Ti₂VHfO₈ (space group Cmmm, #65), [100] axis strained by +1.6%, remaining dimensions unchanged; vdW-DF-C09 (remark: doubtful); density of states within about 0.4 eV of the Fermi energy 0.275 states/eV per atom; spin polarization near the Fermi level 90.60 %
Tl₂Pt₁₀AsP (space group Pmmm, #47); revPBE; density of states within about 0.4 eV of the Fermi energy 0.242 states/eV per atom
Co₆MgSi₄Ge₂ (space group P3m1, #156); optB86b-vdW; density of states within about 0.4 eV of the Fermi energy 0.496 states/eV per atom
Ge₃Si₅C₄ (space group Pm, #6), under an applied pressure of 5 GPa; DFT-LDA; density of states within about 0.4 eV of the Fermi energy 0.169 states/eV per atom
HfTa3O8 (space group R-3), at 4.5 GPa; GGA-PBEsol; density of states within about 0.4 eV of the Fermi energy 0.623 states/eV per atom
Fe2CoNi3B6 (space group Amm2), -0.75% biaxial strain in the (010) plane; revTPSS; density of states within about 0.4 eV of the Fermi energy 0.417 states/eV per atom; spin polarization near the Fermi level -7.06 %; largest atomic spin magnetic moment 1.241 Bohr magnetons
CdCoSeTe (space group Cm), on the lattice of CdMnSeTe; GGA-PBEsol; density of states within about 0.4 eV of the Fermi energy 0.656 states/eV per atom; largest atomic spin magnetic moment 1.944 Bohr magnetons
Nb₃CS₂ (space group P3̄m1, #164), under an applied pressure of 6 GPa; GGA-PBEsol; density of states within about 0.4 eV of the Fermi energy 0.680 states/eV per atom
Ru₃Sr₂BaO₉ (space group P4/mmm, #123), uniaxially strained by -2% along [100]; GGA-PBE; density of states within about 0.4 eV of the Fermi energy 0.547 states/eV per atom; spin polarization near the Fermi level -3.66 %; largest atomic spin magnetic moment 1.393 Bohr magnetons
Zr₃Si₃P₈ (space group P6̄, #174), under an applied pressure of 20 GPa; r²SCAN; density of states within about 0.4 eV of the Fermi energy 0.342 states/eV per atom
HfW₃Se₅Te₃ (space group Pm, #6); DFT-LDA; density of states within about 0.4 eV of the Fermi energy 0.353 states/eV per atom
FeRb₄SbCl₁₂ (space group P4/mmm, #123), -3% equibiaxial strain in (001), other strain components zero; GGA-PBE; density of states within about 0.4 eV of the Fermi energy 0.212 states/eV per atom; spin polarization near the Fermi level 30.36 %; largest atomic spin magnetic moment 3.840 Bohr magnetons; E(ε) − E(0) 5.193 meV atom⁻¹; direction-averaged in-plane stress σ_ip (positive for tension) -0.782 GPa
MoTaS₄ (space group P3̄m1, #164), -1.6% biaxial strain parallel to (101̄0); DFT-LDA; density of states within about 0.4 eV of the Fermi energy 0.321 states/eV per atom
Hf₄Ti₄CN₇ (space group Amm2, #38); GGA-PBEsol; density of states within about 0.4 eV of the Fermi energy 0.331 states/eV per atom
SnTa₄Se₁₀ (space group R3m, #160), +2.4% biaxial strain parallel to (0001); PBE+D3(BJ) (remark: doubtful); density of states within about 0.4 eV of the Fermi energy 0.626 states/eV per atom
Al₁₀MoNi (space group P312, #149), -1.5% equibiaxial strain in (0001), other strain components zero; AM05; density of states within about 0.4 eV of the Fermi energy 0.481 states/eV per atom; E(ε) − E(0) 5.975 meV atom⁻¹; direction-averaged in-plane stress σ_ip (positive for tension) -4.592 GPa